Compound & Symmetry & Case & Functional & Result \\
\hline
rhombohedral NaAlPCl7 & R3, rhombohedral & - & PBE & total magnetic moment per atom 0.0 μ_B/atom \\
triclinic PtSe2Br6 & P-1, triclinic & - & HSE06 & computed band gap 2.2 eV \\
cubic Co6IrPd & Fm-3m, cubic & transition: Curie & PBE force theorem & Curie–Weiss temperature from the magnetic force theorem 1271 K; force-theorem magnon bandwidth 519 meV; spin-wave stiffness D from the magnetic force theorem 456 meV Å² \\
chalcopyrite silver aluminum diselenide & - & - & HSE06 & total magnetic moment per atom 0.0 μ_B/atom \\